Calculated properties

reaction HI* → H* + I* on Ni-terminated δ-Ni2Si(100) (axes b < a < c) precovered with 6.7 I per nm², 1.05 nm² of surface per periodic cell by RPBE//rev-vdW-DF2 (remark: the barrier may be too high, as the path starts above the reactants' lowest state; the saddle is mainly another motion than the bond's breaking) -> reverse activation barrier from the separately adsorbed products 0.81 eV
CH<sub>3</sub>OH(ads) → CH<sub>3</sub>(ads) + OH(ads) on Cl-covered Ir(111), initial Cl coverage 7.8 atoms nm⁻², 1.03 nm² of surface per periodic cell by RPBE//rev-vdW-DF2 (remark: the layer rearranges into a higher form than its reference, and a lower one may exist; the search may have missed a lower arrangement of the layer; a lower path, on which other bonds change too, may exist) -> reverse activation barrier from the separately adsorbed products 2.03 eV
CH<sub>3</sub>OH(ads) → CH<sub>3</sub>(ads) + OH(ads) on O-covered Ru(10-15), initial O coverage 8.9 atoms nm⁻², 1.35 nm² of surface per periodic cell by rev-vdW-DF2 (remark: this method missed its lab check on clean surfaces' barriers; the layer rearranges into a higher form than its reference, and a lower one may exist; the search may have missed a lower arrangement of the layer) -> reverse activation barrier from the separately adsorbed products 1.71 eV
reaction CH<sub>3</sub>CCCCH<sub>2</sub>* → CH<sub>3</sub>CC* + CH<sub>2</sub>C* on Al/Rh-terminated RhAl(110) precovered with 4.9 AlCl per nm², 1.01 nm² of surface per periodic cell by optB88-vdW//rev-vdW-DF2 (remark: the same calculation in rev-vdW-DF2 missed its lab check on clean surfaces' barriers) -> reverse activation barrier from the separately adsorbed products 1.12 eV, energy of the transition state less that on the clean surface, both relative to the gas 0.74 eV
dissociation step AlH(CH<sub>3</sub>)<sub>2</sub>(ad) → AlH(CH<sub>3</sub>)(ad) + CH<sub>3</sub>(ad) on Al/Ir-terminated IrAl(110) precovered with 15.6 × 10¹⁴ Ir atoms/cm², 1.02 nm² of surface per periodic cell by RPBE//rev-vdW-DF2 (remark: a bond is so stretched that an adsorbate may be little more than its pieces; an adsorbed state may be short-lived; further bonds break past the saddle) -> reverse activation barrier from the separately adsorbed products 1.31 eV
the reaction CH3CH2OH* → CH2CH2OH* + H* on Mo(110) precovered with 5.3 I per nm², 1.12 nm² cell by RPBE//rev-vdW-DF2 (remark: the barrier may be too high, as the path starts above the reactants' lowest state) -> reverse activation barrier from the separately adsorbed products 1.02 eV, energy of the transition state relative to the gas-phase reactant 1.84 eV, energy of the transition state less that on the clean surface, both relative to the gas 1.06 eV
the reaction NH3* + F* → NH2* + HF* on Rh(111) precovered with 11.9 F per nm², 1.01 nm² cell by r²SCAN+rVV10//rev-vdW-DF2 (remark: the same calculation in rev-vdW-DF2 missed its lab check on clean surfaces' barriers; an adsorbed state may be short-lived; the layer rearranges into a higher form than its reference, and a lower one may exist; the barrier may be too high, as the path starts above the reactants' lowest state; the saddle has no imaginary mode on a rigid slab; the slab's lower magnetic state isn't used) -> reverse activation barrier from the separately adsorbed products 1.71 eV